Y2Ga2Al in P4/mbm; r²SCAN; electrons per atom (filled shells, Y 4d) 2.0; band centre from the Fermi level (filled shells, Y 4d) -1.89 eV; electrons per atom (filled shells, Ga 4s) 1.1; band centre from the Fermi level (filled shells, Ga 4s) -6.51 eV; electrons per atom (filled shells, Ga 4p) 2.3; band centre from the Fermi level (filled shells, Ga 4p) -2.30 eV
Sc-Cu-Sn compound Sc<sub>6</sub>CuSn<sub>2</sub> in P-62m, hexagonal; r²SCAN; electrons per atom (filled shells, Sn 5p) 3.4; band centre from the Fermi level (filled shells, Sn 5p) -2.41 eV